Calculated properties

Crystal  Symmetry  System  Functional  Remark  Result  lab value
tetragonal copper oxide (CuO)  P4₂/mmc, no. 131  -  PBEsol  doubtful: it includes the strain energy of another functional's geometry  heat of formation -0.60 eV atom⁻¹  CuO (C2/c): formation enthalpy = -155.9 kJ/mol (298 K)
monoclinic Ni₃Al₄ intermetallic  C2/m, no. 12  (001) surface plane, 4.5 Å thick film  vdW-DF-cx  -  electronic DOS in a window of about ±0.2 eV centered on the Fermi energy 0.570 states/eV per atom  -